Formula & Case & Theory & Remark & Result \\
\hline
O vacancy in the vicinity of the a-InGa$_3$Zn$_2$O$_8$/a-HfO$_2$ interface & distance to interface 2 = 0.9 Å, in a-HfO$_2$, nearest neighbors 2 × Hf, 1 × Zn & TASK & one site in one model; not converged with the cell's size; a lower structure may be missing; the same calculation in HSE06 missed its lab check & transition level above valence band of amorphous InGa3Zn2O8 (+2/0) 2.62 eV \\
interstitial O near the interface of amorphous Al2O3 on amorphous InGa3Zn2O8 & 6.4 Å into the amorphous InGa3Zn2O8 from interface 2, bonded to 1 O at charge +2, bonded to 1 Ga + 2 In + 1 Zn at charge -2 & hybrid DFT (HSE06) & one site in one model; a metastable level; the defect moves or rebonds away from this site; this method missed its lab check & transition level above valence band of amorphous InGa3Zn2O8 (-1/-2) 1.03 eV; transition level below conduction band of amorphous InGa3Zn2O8 (-1/-2) 1.83 eV; transition level above valence band of amorphous Al2O3 (-1/-2) 0.61 eV; transition level below conduction band of amorphous Al2O3 (-1/-2) 4.82 eV \\